Compound  Space group  System  Method  Remark  Result
layer of Cl adatoms on the Si-terminated C49-TiSi$_2$(021) surface (a < c < b setting)  -  1.36 nm² cell  rev-vdW-DF2  the surface itself rearranges; at best metastable in rev-vdW-DF2; may be far too high, as forms that rebuild the surface were set aside  work function at an adsorbate density of 11.1 nm⁻² 5.28 eV; average QTAIM (Bader) charge per adsorbate at 11.1 nm⁻² -0.70 e
Ir grown pseudomorphically on Ru(0001)  -  1 monolayer  r2SCAN+rVV10  -  E$_{vac}$ − E$_F$ 5.54 eV; shortest adlayer–Ru(substrate) interatomic distance, first adlayer 2.64 angstrom; Bader charge per atom in the first layer -0.18 e; magnitude of the topmost atomic layer's Hirshfeld magnetic moment per atom (spin only) 0.00 μ_B; ε$_d$ − E$_F$ (top layer) -2.36 eV
pseudomorphic Ta film on the bare cubic TaN(100) surface  -  1 monolayer  r2SCAN+rVV10  depends on the slab's thickness, as the crystal is unstable; a soft, vacancy-free slab, unlike the real crystal; the slab's layers can slide, which moves energies by 0.2 eV  E$_{vac}$ − E$_F$ 4.77 eV; shortest adlayer–N(substrate) interatomic distance, first adlayer 2.14 angstrom; Bader charge per atom in the first layer 0.33 e; magnitude of the topmost atomic layer's Hirshfeld magnetic moment per atom (spin only) 0.00 μ_B; ε$_d$ − E$_F$ (top layer) 0.78 eV
bare TiN(100) following fluorine adsorption, 11.2 × 10¹⁴ cm⁻² F added  -  0.71 nm² cell  rev-vdW-DF2//r2SCAN+rVV10  the slab may be too thin  φ 7.32 eV; work function shift with respect to the unmodified surface 4.14 eV
adlayer of TiCp on Al-terminated γ-TiAl(110)  -  1.37 nm² cell  rev-vdW-DF2  the program warned about an electronic state  work function at an adsorbate density of 1.5 nm⁻² 4.07 eV; average QTAIM (Bader) charge per adsorbate at 1.5 nm⁻² 0.44 e
Mo  Im-3m  freestanding NW (wire axis ∥ [111], D = 2.11 nm), 61 atoms per repeat  RPBE on rescaled r2SCAN geometries  this method missed its lab check on elements' work functions  electron work function 4.26 eV
Al3Sc  Pm-3m  free-standing 1.02 nm thick (100) film, 5 atomic layers, both faces Al-terminated, with 6 N atoms/nm² adsorbed in an ordered layer on the top face  RPBE on rescaled r2SCAN geometries  this method missed its lab check on elements' work functions  mean work function φ (upper and lower surfaces) 4.18 eV
RuSi  Pm-3m  freestanding NW (wire axis ∥ [100], D = 0.93 nm), 16 atoms per repeat, as Ru8Si8  DFT-r2SCAN  this method missed its lab check on elements' work functions; magnetic here, unlike the bulk, perhaps spuriously  electron work function 4.52 eV
VSi$_2$  P6$_2$22  free-standing (10-10) nanofilm (thickness 0.74 nm), 11 atomic layers, both faces Si-terminated and cut 0.64 Å above the next Si layer  PBEsol on rescaled r2SCAN geometries  this method missed its lab check on elements' work functions  electron work function 4.37 eV
adlayer of EtCp on Si-terminated CoSi2(111)  -  1.12 nm² cell  rev-vdW-DF2  a forced packing, past saturation  work function at an adsorbate density of 5.4 nm⁻² 3.76 eV; average QTAIM (Bader) charge per adsorbate at 5.4 nm⁻² -0.71 e
Ta  Im-3m  free-standing 1.17 nm thick (110) film, 5 atomic layers, with 6.5 Cl atoms/nm² adsorbed in an ordered layer on the top face  DFT-r2SCAN  this method missed its lab check on elements' work functions  mean work function φ (upper and lower surfaces) 4.51 eV
pseudomorphic Co on monolayer h-BN  -  3 monolayers  r2SCAN+rVV10  -  E$_{vac}$ − E$_F$ 4.95 eV; shortest adlayer–N(substrate) interatomic distance, first adlayer 2.16 angstrom; Bader charge per atom in the first layer 0.07 e; magnitude of the topmost atomic layer's Hirshfeld magnetic moment per atom (spin only) 1.81 μ_B; ε$_d$ − E$_F$ (top layer) -1.58 eV